[at 0 K, r²SCAN] InAlSe3S2 (Cc): largest linear electro-optic coefficient at constant strain = 27.39 pm/V, maximum n³r (clamped) = 645.8 pm/V, maximum clamped EO figure of merit n³r/ε_r (ε_r in the field direction) = 38.32 pm/V
[at 0 K, r²SCAN] PbLaSn2SiP3S12 (P1): largest linear electro-optic coefficient at constant strain = 25.87 pm/V, clamped n³r along the optimal direction = 463.9 pm/V, maximum clamped EO figure of merit n³r/ε_r (ε_r in the field direction) = 12.23 pm/V
[at 0 K, r²SCAN] NaLiBaMgP2 (Pmc21): largest linear electro-optic coefficient at constant strain = 3.08 pm/V, clamped n³r along the optimal direction = 58.6 pm/V, maximum clamped EO figure of merit n³r/ε_r (ε_r in the field direction) = 3.65 pm/V
[at 0 K, r²SCAN] LaAlN2 (I-42d): largest linear electro-optic coefficient at constant strain = 5.34 pm/V, maximum clamped EO figure of merit n³r/ε_r (ε_r in the field direction) = 4.11 pm/V, clamped n³r along the optimal direction = 97.7 pm/V
[at 0 K, r²SCAN+rVV10] NbVO5 (P4): largest linear electro-optic coefficient at constant strain = 14.67 pm/V, maximum n³r (clamped) = 142.1 pm/V, maximum clamped electro-optic figure of merit n³r/ε (ε along the field) = 14.16 pm/V
[at 0 K, the Pockels tensor] LiAg2SbSeS3 (P2_1/c): largest linear electro-optic coefficient at constant strain = 0.00 pm/V, maximum clamped electro-optic figure of merit n³r/ε (ε along the field) = 0.00 pm/V, maximum n³r (clamped) = 0.00 pm/V
[at 0 K, r²SCAN] Sc2GaN3 (Cmc2_1): largest linear electro-optic coefficient at constant strain = 3.92 pm/V, maximum clamped EO figure of merit n³r/ε_r (ε_r in the field direction) = 2.03 pm/V, clamped n³r along the optimal direction = 72.5 pm/V
[at 0 K, r²SCAN+rVV10] As2Se5 (Cc): largest linear electro-optic coefficient at constant strain = 7.09 pm/V, maximum n³r (clamped) = 167.1 pm/V, maximum clamped electro-optic figure of merit n³r/ε (ε along the field) = 16.38 pm/V
[at 0 K, r²SCAN] La3Ti4Si2N11 (P4bm): largest linear electro-optic coefficient at constant strain = 4.10 pm/V, maximum n³r (clamped) = 70.3 pm/V, maximum clamped EO figure of merit n³r/ε_r (ε_r in the field direction) = 4.27 pm/V
[at 0 K, r²SCAN+rVV10] SeS (P3_221) (remark: relaxed again to an a axis 7% longer than its try's): largest linear electro-optic coefficient at constant strain = 10.40 pm/V, maximum n³r (clamped) = 144.2 pm/V, maximum clamped EO figure of merit n³r/ε_r (ε_r in the field direction) = 23.72 pm/V
[at 0 K, r²SCAN+D4] TeSe (P3221): largest linear electro-optic coefficient at constant strain = 10.81 pm/V, maximum n³r (clamped) = 530.5 pm/V, maximum clamped electro-optic figure of merit n³r/ε (ε along the field) = 32.62 pm/V
[at 0 K, r²SCAN] half-Heusler NaMgP: largest linear electro-optic coefficient at constant strain = 2.65 pm/V, clamped n³r along the optimal direction = 41.1 pm/V, maximum clamped EO figure of merit n³r/ε_r (ε_r in the field direction) = 3.91 pm/V
[at 0 K, r²SCAN] Ag4AsPS6 (Cm): largest linear electro-optic coefficient at constant strain = 8.24 pm/V, maximum n³r (clamped) = 186.2 pm/V, maximum clamped electro-optic figure of merit n³r/ε (ε along the field) = 13.90 pm/V
[at 0 K, r²SCAN] KAgTa2Si4O14 (Pc): largest linear electro-optic coefficient at constant strain = 28.51 pm/V, clamped n³r along the optimal direction = 177.6 pm/V, maximum clamped EO figure of merit n³r/ε_r (ε_r in the field direction) = 10.50 pm/V
[at 0 K, r²SCAN+rVV10] AlSbSe (Pm): largest linear electro-optic coefficient at constant strain = 1.62 pm/V, maximum n³r (clamped) = 23.3 pm/V, maximum clamped electro-optic figure of merit n³r/ε (ε along the field) = 3.66 pm/V
[at 0 K, the Pockels tensor] AgNbO3 (R-3): largest linear electro-optic coefficient at constant strain = 0.00 pm/V, maximum clamped EO figure of merit n³r/ε_r (ε_r in the field direction) = 0.00 pm/V, clamped n³r along the optimal direction = 0.0 pm/V
[at 0 K, r²SCAN] KNaTa2Si4O14 (Pc): largest linear electro-optic coefficient at constant strain = 30.97 pm/V, clamped n³r along the optimal direction = 176.0 pm/V, maximum clamped EO figure of merit n³r/ε_r (ε_r in the field direction) = 11.03 pm/V
[at 0 K, r²SCAN] ordered KGeTa0.5Nb0.5O5 (Pc): largest linear electro-optic coefficient at constant strain = 21.84 pm/V, maximum clamped EO figure of merit n³r/ε_r (ε_r in the field direction) = 6.58 pm/V, clamped n³r along the optimal direction = 145.4 pm/V
[at 0 K, r²SCAN+rVV10] NaBa2InTe3 (R3m): largest linear electro-optic coefficient at constant strain = 7.83 pm/V, maximum n³r (clamped) = 124.2 pm/V, maximum clamped electro-optic figure of merit n³r/ε (ε along the field) = 9.96 pm/V
[at 0 K, r²SCAN] La2Bi4O9 (C2): largest linear electro-optic coefficient at constant strain = 8.14 pm/V, maximum clamped EO figure of merit n³r/ε_r (ε_r in the field direction) = 3.46 pm/V, clamped n³r along the optimal direction = 107.3 pm/V
[at 0 K, the Pockels tensor] ordered In0.5Al0.5F2 (Imma): largest linear electro-optic coefficient at constant strain = 0.00 pm/V, maximum clamped EO figure of merit n³r/ε_r (ε_r in the field direction) = 0.00 pm/V, clamped n³r along the optimal direction = 0.0 pm/V
[at 0 K, r²SCAN] TlTbF4 (P3m1): largest linear electro-optic coefficient at constant strain = 4.26 pm/V, maximum clamped EO figure of merit n³r/ε_r (ε_r in the field direction) = 1.52 pm/V, clamped n³r along the optimal direction = 20.2 pm/V
[at 0 K, PBEsol] ordered ZnZr0.75Ti0.25N2 (P3m1): largest linear electro-optic coefficient at constant strain = 5.98 pm/V, maximum n³r (clamped) = 166.8 pm/V, maximum clamped EO figure of merit n³r/ε_r (ε_r in the field direction) = 3.49 pm/V
[at 0 K, r²SCAN] Al8Hf3N12 (P31m): largest linear electro-optic coefficient at constant strain = 4.94 pm/V, maximum clamped EO figure of merit n³r/ε_r (ε_r in the field direction) = 2.63 pm/V, clamped n³r along the optimal direction = 61.6 pm/V